DFT results

Crystal	System	Functional	Remark	Thermochemical threshold at 0 K [eV]
gas-phase dissociative ionization e⁻ + AlCl2(OPh) → AlCl2 + OPh⁺ + 2 e⁻	-	r2SCAN-D4//ωB97X-D3(BJ)	not checked against measurements	12.60
gas-phase dissociative ionization e⁻ + ZrCl3(NHtBu) → ZrCl3 + NHtBu⁺ (rearranged) + 2 e⁻	-	r2SCAN-D4//ωB97X-D3(BJ)	not checked against measurements	9.04
Br⁻ + CoCl$_{2}$⁺ ion-pair channel of gas-phase CoCl$_{2}$Br under electron impact	-	r2SCAN-D4//ωB97X-D3(BJ)	not checked against measurements	8.66
gas-phase dissociative electron attachment e⁻ + La(vinyl)Cl2 → LaCl2⁻ + C2H3	-	r2SCAN-D4//ωB97X-D3(BJ)	not checked against measurements	2.01
gas-phase ion-pair formation e⁻ + Rh(Me-amd)(C2H4)2 → Rh(Me-amd)(C2H4)⁻ + C2H4⁺ + e⁻	Me-amd: N,N'-dimethylacetamidinato	B2GP-PLYP-D3(BJ)//ωB97X-D3(BJ)	not checked against measurements	11.35
gas-phase ion-pair formation e⁻ + TaO(OMe) → TaO⁻ + OCH3⁺ (rearranged) + e⁻	-	r2SCAN-D4//ωB97X-D3(BJ)	not checked against measurements	11.20
gas-phase electron-impact dissociative ionization SbO$_{2}$F + e⁻ → O⁺ + SbOF + 2e⁻	-	r2SCAN-D4//ωB97X-D3(BJ)	not checked against measurements	15.92
gas-phase DEA reaction PdO$_{2}$ + e⁻ → PdO + O⁻	-	PBE0-D3(BJ)//ωB97X-D3(BJ)	not checked against measurements; a ground state's spin is unsure	1.25
reaction AsH(CF$_{3}$)(g) + e⁻ → As(CF$_{3}$)⁺(g, rearranged) + H⁻(g) + e⁻	-	ωB97M-V//ωB97X-D3(BJ)	not checked against measurements	10.74
gas-phase electron-impact dissociative ionization HfCl$_{3}$I + e⁻ → I⁺ + HfCl$_{3}$ + 2e⁻	-	ωB97M-V//ωB97X-D3(BJ)	not checked against measurements; includes a large, rough spin-orbit shift	13.92
gas-phase dissociative electron attachment e⁻ + SiH3(dmae) → SiH3 + dmae⁻	dmae: 2-dimethylaminoethoxo	PBE0-D3(BJ)//ωB97X-D3(BJ)	not checked against measurements	2.82
the gas-phase dissociative electron attachment e⁻ + Y(OH)3 → Y(OH)2 + OH⁻	-	PBE0-D3(BJ)//ωB97X-D3(BJ)	not checked against measurements	3.52
dissociative ionization of gas-phase TeOF$_{2}$ by electron impact to give TeOF⁺ + F + 2e⁻	-	CCSD(T)//ωB97X-D3(BJ)	not checked against measurements	13.46
the gas-phase dissociative electron attachment e⁻ + Mo(O)EtCl → MoEtCl + O⁻	-	r2SCAN-D4//ωB97X-D3(BJ)	not checked against measurements; a ground state's spin is unsure	4.83
gas-phase dissociative ionization e⁻ + Te(OH)(OMe) → Te(OH) + OCH3⁺ (rearranged) + 2 e⁻	-	r2SCAN-D4//ωB97X-D3(BJ)	not checked against measurements	9.62
the gas-phase ion-pair formation e⁻ + Zr(NH2)3 → Zr(NH2)2⁺ + NH2⁻ + e⁻	-	ωB97M-V//ωB97X-D3(BJ)	not checked against measurements	9.79
electron-impact cracking of MgCl(NCO) gas to MgCl⁺ + NCO + 2e⁻	-	PBE0-D3(BJ)//ωB97X-D3(BJ)	not checked against measurements	12.39
fragmentation of gaseous HfO(OH)$_{2}$ into HfO(OH) and OH⁻ upon electron capture	-	PBE0-D3(BJ)//ωB97X-D3(BJ)	not checked against measurements	3.39
Cl⁻ + Si$_{2}$H$_{5}$⁺ ion-pair channel of gas-phase Si$_{2}$H$_{5}$Cl under electron impact	parent molecule: chlorodisilane	CCSD(T)//ωB97X-D3(BJ)	not checked against measurements	8.59
the gas-phase ion-pair formation e⁻ + SbMe2(SMe) → SbMe2⁺ + SMe⁻ + e⁻	-	CCSD(T)//ωB97X-D3(BJ)	not checked against measurements	8.23
the gas-phase dissociative electron attachment e⁻ + YMe → Y + CH3⁻	-	r2SCAN-D4//ωB97X-D3(BJ)	not checked against measurements; an atom's spin-orbit lowering may be too small	2.61
gas-phase dissociative ionization e⁻ + GaMe2Et → GaMe2⁺ + C2H5 + 2 e⁻	-	PBE0-D3(BJ)//ωB97X-D3(BJ)	not checked against measurements	8.79
gas-phase dissociative electron attachment e⁻ + Ti(SiMe3)Cl3 → Ti(SiMe3)Cl2⁻ + Cl	-	ωB97M-V//ωB97X-D3(BJ)	not checked against measurements	2.37
gas-phase electron-impact dissociative ionization SnClI$_{3}$ + e⁻ → Cl⁺ + SnI$_{3}$ + 2e⁻	-	ωB97M-V//ωB97X-D3(BJ)	not checked against measurements	16.40
the gas-phase ion-pair formation e⁻ + SnMe2Et → SnMe2⁻ + C2H5⁺ + e⁻	-	PBE0-D3(BJ)//ωB97X-D3(BJ)	not checked against measurements	8.87
dissociative attachment of a free electron to IrS$_{3}$ (gas phase, products IrS$_{2}$⁻ and S)	-	B2GP-PLYP-D3(BJ)//ωB97X-D3(BJ)	not checked against measurements	0.64
gas-phase DEA reaction CHFBr + e⁻ → CFBr + H⁻	-	B2GP-PLYP-D3(BJ)//ωB97X-D3(BJ)	not checked against measurements	2.79
the gas-phase dissociative electron attachment e⁻ + OsOF3 → OsOF2 + F⁻	-	PBE0-D3(BJ)//ωB97X-D3(BJ)	not checked against measurements	0.36
gas-phase dissociative electron attachment e⁻ + SnCl3(OtBu) → SnCl3 + OtBu⁻	-	r2SCAN-D4//ωB97X-D3(BJ)	not checked against measurements	1.23
gas-phase electron-impact dissociative ionization GeCl$_{2}$(PH$_{3}$) + e⁻ → Cl⁺ + GeCl(PH$_{3}$) + 2e⁻	-	B2GP-PLYP-D3(BJ)//ωB97X-D3(BJ)	not checked against measurements	16.78
the gas-phase dissociative electron attachment e⁻ + CuCp(PMe3) → CuCp⁻ + PMe3	-	ωB97M-V//ωB97X-D3(BJ)	not checked against measurements; a structure keeps a stray imaginary mode	1.41
gas-phase dissociative electron attachment e⁻ + Ti(NH2)3(NMe2) → Ti(NH2)2(NMe2) + NH2⁻	-	ωB97M-V//ωB97X-D3(BJ)	not checked against measurements	2.91